Computed values

1. indium phosphide (InP), (110) facet, d$_{slab}$ = 4.2 Å: LDA (remark: doubtful: it includes the strain energy of another functional's geometry) surface formation energy 0.7 J m⁻² [lab value: surface energy = 0.86 J/m² ((110) face, fracture surface energy)]
2. Mg$_2$AsCl (R3m, No. 160), (11$\bar{2}$0) facet, d$_{slab}$ = 10.9 Å: LDA (remark: doubtful: it includes the strain energy of another functional's geometry) surface formation energy 0.0 J m⁻²
3. Pb5S3Se2 (Immm), (010) surface, 6.1 Å film: PBEsol (remark: doubtful: it includes the strain energy of another functional's geometry) surface formation energy 0.2 J m⁻²
4. WGe (tungsten germanide) (P2$_1$3, No. 198), (001) facet, d$_{slab}$ = 5.0 Å: PBEsol (remark: doubtful: it includes the strain energy of another functional's geometry) surface formation energy 1.7 J m⁻²
5. ZrMo$_2$N$_3$ (zirconium molybdenum nitride) (P6$_3$22, No. 182), (10$\bar{1}$0) facet, d$_{slab}$ = 4.3 Å: PET-OMAD-S (machine-learned potential) surface formation energy 2.3 J m⁻²
6. GaAlP$_2$ (gallium aluminum phosphide) (R3m, No. 160), (11$\bar{2}$0) facet, d$_{slab}$ = 7.8 Å: r²SCAN (remark: doubtful: it includes the strain energy of another functional's geometry) surface formation energy 1.0 J m⁻²
7. rhodium (Rh), (001) facet, d$_{slab}$ = 9.5 Å: MEAM (force field) surface formation energy 2.9 J m⁻²
8. WGeSi (P4/mmm), (110) surface, 9.2 Å film: WC (remark: doubtful: it includes the strain energy of another functional's geometry) surface formation energy 2.2 J m⁻²
9. SnHfS$_3$ (tin hafnium sulfide) (Pnma, No. 62), (010) facet, d$_{slab}$ = 7.4 Å: LDA (remark: doubtful: it includes the strain energy of another functional's geometry) surface formation energy 0.7 J m⁻²
10. gallium arsenide (GaAs), (110) facet, d$_{slab}$ = 10.1 Å: PBEsol surface formation energy 0.7 J m⁻² [lab value: surface energy = 0.86 J/m² (zinc-blende, (110) face)]
11. InAl3P4 (P3m1), (11-20) surface, 9.9 Å film: PBE surface formation energy 0.7 J m⁻²
12. IrNi$_3$Ge$_2$Si$_2$ (I4mm, No. 107), (100) facet, d$_{slab}$ = 9.3 Å: r²SCAN (remark: doubtful: it includes the strain energy of another functional's geometry) surface formation energy 1.1 J m⁻²